Computed values

crystal & symmetry & functional & remark & result \\
\hline
BaSr$_{2}$O$_{3}$ & #71 & DFT (r2SCAN) & - & shear modulus 49 GPa; Young's modulus 124 GPa \\
CuZnW$_{2}$O$_{8}$ & #1 & r2SCAN+U & - & shear modulus 54 GPa; Young's modulus 141 GPa \\
La2NiGa & Amm2 & r2SCAN+rVV10 & - & density 6.84 g/cm³; energy above competing phases 54 meV/atom; cohesive energy 4.53 eV/atom; states at Fermi level 0.97 per eV per atom \\
Ba$_{5}$Hg & #12 & DFT (r2SCAN) & the magnetic order is undecided & magnetic moment 0.18 μB/atom \\